Simulation summary

## intermetallic Li2MgPb (0001) surface (P63/mmc), 17.3 Å film
DFT (PBEsol) results
average nearest-neighbor distance ⟨d_NN⟩: 2.846 Å
vertical distance between the film's topmost and bottommost nuclei: 15.35 Å
shortest nearest-neighbor distance: 2.779 Å

## indium gallium aluminum phosphide (InGa2Al3P6) (Cm)
DFT (PBEsol) results
low-frequency dielectric constant: 11.7

## MoPt2-type WPt2, neutral platinum vacancy defect, 27-atom cell, Pt-rich
DFT (PBEsol) results
defect formation energy: 2.70 eV

## intermetallic RhPbBi (0 1 0) surface (Ima2), 13.4 Å film
PET-OMAD-S (machine-learned potential) results
surface energy per unit area: 0.49 J/m²